Calculated properties

Crystal & Space group & Case & Theory & Remark & Result \\
\hline
4H-SiC & - & Mg$_{\mathrm{Si}}$–As$_{\mathrm{Si}}$ complex, 4H polytype, charge -1, C1 symmetry, local vibrational mode: the 5th highest of 5, mostly of atoms other than the defect's Mg, in a phonon gap & r2SCAN meta-GGA & its lab check passed, but had no case like this; the structure may be metastable in r2SCAN & harmonic wavenumber 680 cm^-1; harmonic wavenumber ν̃ of the ²⁶Mg-labelled defect (²⁶Mg replacing ²⁴Mg) 678 cm^-1; harmonic frequency with ¹³C replacing one ¹²C atom 2.09 Å from the defect's Mg 661 cm^-1 \\
rutile SnO$_2$ & P4$_2$/mnm, tetragonal & Sb$_{\mathrm{Sn}}$–In$_{\mathrm{Sn}}$ complex, charge +1, spin 1/2, about Cs symmetry, nucleus: Sb with 6 O at 1.96 to 2.01 Å, part of the defect, 5.08 Å from the atom with the most spin & HSE06 hybrid DFT & - & ¹²¹Sb nuclear quadrupole coupling constant 68.3 MHz; asymmetry of the EFG tensor 0.48; net unpaired spin inside the atomic Voronoi polyhedron 0.000 electrons \\
the reaction AlCpI* → AlI* + (Cp)* on Al-terminated Ni2Al3(10-11) & - & - & RPBE//rev-vdW-DF2 & this method puts whole depositions too far uphill & Δ$_r$E for separately adsorbed species -0.83 eV \\
gaseous SnF2Cl & - & name: chlorodifluorotin & G0W0@ωB97X-D3(BJ)//ωB97X-D3(BJ) & not checked against measurements & ionisation energy of occupied level 1, counted from the highest, degenerate levels grouped 10.8 eV; ionisation energy of occupied level 2, counted from the highest, degenerate levels grouped 12.7 eV; ionisation energy of occupied level 3, counted from the highest, degenerate levels grouped 13.9 eV; ionisation energy of occupied level 4, counted from the highest, degenerate levels grouped 14.4 eV; ionisation energy of occupied level 5, counted from the highest, degenerate levels grouped 14.7 eV; ionisation energy of occupied level 6, counted from the highest, degenerate levels grouped 15.0 eV \\
amorphous InGaZnO4 with 6.9 OH per nm² & - & band of the O-H stretch of weakly hydrogen-bonded OH bonded to Ga (one mode per cell) at the reacting site before the step O-H* + O-AlMe2* → (O)2AlMe* + CH4 (earlier: AlMe3 monomer binds at O-H and loses Me as CH4), 1.2 nm² cell & rev-vdW-DF2 & such values missed their lab check in r2SCAN+rVV10; one small patch, and a learned potential made the glass & harmonic wavenumber 3633 cm^-1 \\
amorphous In-Ga-Zn oxide (In:Ga:Zn = 1:3:6) & - & Zn atom (bonded to 4 O; 3.61 Å from the defect) at interstitial H (charge -1; as H on metal; nearest metals Zn at 1.6 Å, In at 2.2 Å, Zn at 2.6 Å, Ga at 2.7 Å and Ga at 3.1 Å) & r2SCAN meta-GGA & such values missed their lab check; a learned potential made the glass; usually not the lowest form at this charge; includes a lasting rearrangement of the glass & C_Q (e²qQ/h) of ⁶⁷Zn 21.4 MHz; asymmetry η$_Q$ of the quadrupole coupling tensor 0.40 \\
oxygen in-diffusion at Pt(111) & - & O overlayer of areal density 14.8 nm⁻² (7 atoms per cell), most weakly held atom penetrating from its optimal site no more than 2.15 Å beneath the surface to its optimal site 2.15 to 4.3 Å beneath it, remainder left adsorbed & rev-vdW-DF2 + harmonic transition-state theory & not checked against measurements; a host atom moved far off its site; metastable, as a structure with a displaced host atom lies lower; the saddle leads to a state with a displaced host atom & rate constant at 200 °C expressed as log₁₀(k/s⁻¹) -5.3; rate constant at 300 °C expressed as log₁₀(k/s⁻¹) -2.1; rate constant at 400 °C expressed as log₁₀(k/s⁻¹) 0.2 \\
a-SiO$_2$ terminated by OH at an areal density of 4.1 nm⁻² & - & band of the O-H stretch of hydrogen-bonded OH bonded to Si (the higher in wavenumber of 2 such; one mode per cell) at the reacting site before the step O-H* + Si(nPr)(OMe)3 → O-Si(OMe)3* + C3H8, 1.5 nm² per periodic cell & rev-vdW-DF2 & not checked against measurements; one small patch, and a learned potential made the glass & infrared band strength per cell for out-of-plane polarisation 11 km/mol \\
clean Ir(111) & - & ordered monolayer of the carboxylic acid C12H25NO2 (R-COOH → RCOO* + ½ H2, R = 11-aminoundecyl), 5.24 molecules/nm², 1 per cell & BEEF-vdW on rev-vdW-DF2 geometries & not checked against measurements & φ (uncoated substrate) 5.72 eV \\
wurtzite AlN & P63mc & Os on Al's site, charge +3, spin 1, about C3v symmetry, nucleus: Al with 4 N at 1.84 to 2.03 Å, 3.1 Å from the atom with the most spin, mean of 3 alike & PBEsol on HSE06 geometries & the isotropic part lacks core polarization & isotropic ²⁷Al HFCC 10.8 MHz; b(²⁷Al) = (A$_∥$ − A$_{iso}$)/2 1.82 MHz \\
amorphous In-Ga-O with In:Ga = 1:1 & - & O atom (bonded to 3 In; 2.53 Å from the defect) at an O vacancy holding two H (charge 0; as two H on metals; the missing O was bonded to 3 Ga; nearest metals Ga at 1.6 Å, Ga at 2.1 Å, Ga at 2.4 Å, In at 3.3 Å and Ga at 3.4 Å) & LAK on r2SCAN geometries & such values missed their lab check; a learned potential made the glass; includes a lasting rearrangement of the glass & ¹⁷O quadrupole coupling C_Q (eQV_zz/h) 4.77 MHz \\
amorphous Ga$_2$O$_3$ & - & O atom (bonded to 3 Ga; 3.35 Å from the defect) at an O vacancy holding one H (charge +1; as H on metal; the missing O was bonded to 3 Ga; nearest metals Ga at 1.9 Å, Ga at 2.0 Å, Ga at 2.4 Å, Ga at 2.8 Å and Ga at 3.6 Å) & r2SCAN meta-GGA & such values missed their lab check; a learned potential made the glass & ¹⁷O quadrupole coupling C_Q (eQV_zz/h) 5.80 MHz; asymmetry η$_Q$ of the quadrupole coupling tensor 0.53 \\
RuO4 adsorbed on Al/Ru-terminated RuAl(110) & - & - & RPBE//rev-vdW-DF2 & the same calculation in rev-vdW-DF2 missed its lab check on binding energies & harmonic Gibbs free energy of adsorption at 10 Pa and 200 °C -2.79 eV; harmonic Gibbs free energy of adsorption at 10 Pa and 300 °C -2.51 eV; harmonic Gibbs free energy of adsorption at 10 Pa and 400 °C -2.24 eV \\
β-Si$_3$N$_4$(0001) with 6.0 NH$_2$/nm² and 6.0 NH/nm² & - & band of the antisymmetric Hf-N stretch of NH2 bonded to Hf (2 modes per cell) at the reacting site after the step N-HfCl(NH2)2* + NH3 → N-Hf(NH2)3* + HCl (earlier: HfCl4 binds at N-H and loses Cl as HCl, then NH3 replaces the grafted group's Cl with NH2, releasing HCl (twice)), 1.5 nm² per periodic cell & r2SCAN+rVV10 & the product may have lower forms & average bond length for the stretching mode 2.103 Å; Cartesian interatomic force constant along the bond 12.9 eV/Å² \\
Al$_2$O$_3$ (amorphous, 7.2 surface OH per nm²) & - & C atom (in C12H31MoN4; bonded to 3 H and N; C-N 1.47 Å) of reacted Mo(NtBu)2(NMe2)2 (turned into C12H31MoN4 (with H from the slab, on O)), θ = 0.45 nm⁻² & r2SCAN ΔSCF on r2SCAN+rVV10 geometries & its lab check passed, but had no case like this; one small patch, and a learned potential made the glass; the surface is metastable, as it has a lower form; other products may be lower & C 1s core-level binding energy (CLBE, from the surface's pre-adsorption vacuum level, aligned to one measured peak) 291.55 eV \\
aqueous-phase scission of the zirconium–oxygen bond in ZrF$_3$-OZr(OH)$_3$ (a molecular model for ZrO$_2$) by HF & - & microsolvated by 3 extra waters, 1 mol/L etchant, metal binds the entering ligand first & ωB97M-V/SMD//B3LYP-D4 & this method missed its lab check; includes the metal's uptake of water; the metal may hold too few waters; forms with a further bridge, which can be much lower, were left out & Gibbs free energy difference ΔG at 25 °C of transition state 1 (Zr-F formation accompanied by H transfer) with respect to the sum of the isolated reactants -73.1 kJ mol⁻¹; free energy of intermediate 1 (bond not yet cleaved, new ligand other than water bound to the metal) at 25 °C with respect to the separated reactants -146.3 kJ mol⁻¹; free energy at 25 °C of the second activated complex (2 hydrogen transfers) relative to the sum of the individual reactant free energies -78.8 kJ mol⁻¹; Gibbs free energy of the second intermediate (bond intact, new non-water ligand on the metal) relative to the separated reactants at 25 °C -150.7 kJ mol⁻¹; Gibbs free energy of TS3 (Zr-O bond cleavage) relative to the separated reactants at 25 °C -93.7 kJ mol⁻¹ \\
interstitial N near the interface of amorphous HfO2 on amorphous InGaZn4O7 & - & 0.6 Å into the amorphous HfO2 from interface 2, bonded to 3 O at charge +5, bonded to 1 Hf + 1 In + 1 O + 1 Zn at charge -1, Fermi level at the VBM of amorphous InGaZn4O7, against N2 molecules & r2SCAN meta-GGA & one site in one model; its depth differs with its charge; not checked against measurements & formation energy for a defect charge of +2 0.57 eV \\
transition state of the gas-phase ligand exchange Hf(N(CH3)2)3Cp + BH3 → HfH(N(CH3)2)2Cp + BH2N(CH3)2 & - & singlet pathway, elementary step 2 of 2 & ωB97X-D3(BJ) & - & Hf–N distance (bond broken in the reaction) 3.37 Å; Hf–N Mayer BO (bond cleaved in the reaction) 0.03; B–H distance (bond broken in the reaction) 1.27 Å; B–H Mayer BO (bond cleaved in the reaction) 0.69; Hf–H distance (bond formed in the reaction) 2.10 Å; MBO of the Hf–H bond that forms in the reaction 0.26 \\
amorphous Ga-Zn-O with Ga:Zn = 2:1 & - & Zn atom (with a share of the trapped electrons; neighbours O at 1.91 and 1.96 Å; nearest metal Ga at 2.32 Å; 1.83 Å from the defect) at an O vacancy holding one H (charge -1; as H on metal; the missing O was bonded to 2 Ga and 1 Zn; nearest metals Ga at 1.4 Å, Zn at 1.8 Å, Ga at 2.2 Å, Ga at 3.1 Å and Ga at 3.2 Å) & r2SCAN meta-GGA & a learned potential made the glass; metals trap two of the electrons & Δn$_s$ in the atomic sphere relative to the same atom without the defect 0.15 \\
gas-phase dissociative ionization e⁻ + Co(CO)2(NO)(py) → Co(CO)(NO)(py)⁺ + CO + 2 e⁻ & - & py: pyridine & PBE0-D3(BJ)//ωB97X-D3(BJ) & not checked against measurements & 0 K thermochemical threshold energy 7.59 eV \\
clean m-HfO$_2$(001) & - & surface O atom (bonded to 2 Hf, and to B of the adsorbate; level with the adsorbate-free surface's top heavy atom) beside intact adsorbed BCl3, θ = 0.95 nm⁻² & PBEsol ΔSCF on r2SCAN+rVV10 geometries & its lab check passed, but had no case like this; the surface is metastable, as it has a lower form; at best metastable, as a reacted form is lower; a bond of the surface opens & O 1s core-level binding energy (CLBE, from the surface's pre-adsorption vacuum level, aligned to one measured peak) 537.28 eV; E$_B$(O 1s) − E$_B$(substrate O 1s) 1.10 eV \\
phenol adsorbed on bare monoclinic ZrO2(-111) & - & coverage 0.75 per nm², reacted: split into C6H5O (on Zr) and H (on O), 1 O-H bond opened & ωB97M-V//r2SCAN+rVV10 & other products may be lower & adsorption energy of the reacted state relative to the gas-phase molecule (negative if exothermic) -2.34 eV \\
polar orthorhombic (Pca21) HfO2 with Sc on 3.12% of the cation sites and P on 3.12% of the cation sites & - & stress-free, one quasi-random Hf30ScPO64 cell, single domain, axis 1 the long one and 3 along the polarization as counted from fluorite & DFT-LDA & not checked against measurements & elastic constant C$_{44}$ 89 GPa; elastic constant C$_{55}$ 90 GPa; elastic constant C$_{66}$ 128 GPa \\
symmetric-dimer (2×1) reconstruction of bare diamond(100) & - & etch step F2(g) → 2 F (each on 1 C) (F2 breaking its F-F bond), A$_{cell}$ = 1.01 nm² & r2SCAN+rVV10 & not checked against measurements; no saddle was found; r2SCAN+rVV10's magnetism here may be an artefact & activation energy relative to the start of the reaction path 0.00 eV \\